Simulation summary

We ran r2SCAN with HSE06 band edges on Ga(Si) in Si (elemental silicon) (remark: may be too deep; only probably shallow; this method missed its lab check) and found that its acceptor ionization energy (0/1-) is 0.14 eV and its (0/1-) defect level below the bottom of the conduction band is 1.00 eV. When Si (Fd-3m) is measured, the defect level above the valence band is 72 meV (for Ga, shallow acceptor). When Si (diamond, Fd-3m) is measured, the defect level above the valence band is 0.072 eV (for Ga, acceptor, substitutional).

When the (V(Si) + H(i)) complex in beta-trisilicon tetranitride (ground-state structure at each charge state q) is calculated with HSE06 (remark: not checked against measurements), the lowest eigenvalue of the elastic dipole tensor in charge state -3, with the Fermi level at the VBM (positive for lattice expansion) is 2.6 eV, the intermediate principal value of the elastic dipole tensor (positive = expansive) for charge state -3, Fermi level at the VBM is 9.6 eV and the P1 in the -3 charge state for EF = Ev (elastic dipole principal values ordered P1 ≥ P2 ≥ P3, positive for dilatation of the crystal) is 12.9 eV.

We ran harmonic transition-state theory on optB88-vdW//rev-vdW-DF2 on the reaction cyclo[CH2CH2CH2CH2CH2]* → cyclo[CH2CH2CH2CH2CH]* + H* on Mo/N-terminated β-Mo2N(001) (remark: the same calculation in rev-vdW-DF2 missed its lab check on barriers) and found that its log10 of the forward rate coefficient in s⁻¹ at 200 °C is 5.7, its log10 of the forward rate coefficient in s⁻¹ at 300 °C is 6.9, its log10 of the forward rate coefficient in s⁻¹ at 400 °C is 7.8, its common logarithm of the rate constant of the back reaction in s⁻¹ per site, at 300 °C and unit coverages is 5.5 and its log10 of the reaction probability per gas-surface collision at 300 °C is -2.9.

We ran r2SCAN+rVV10 on the reaction MoO2Cl2 → MoO2Cl* + Cl* at a full inhibitor layer of HCOOH (bound by HCOOH → CHO2* + ½ H2; 7.2 per nm²) on bare Mo(110) (1.54 nm² cell) (remark: not checked against measurements; the top may be a constrained point on the way into the layer) and found that its ΔE‡ relative to the separated reactants is 0.80 eV.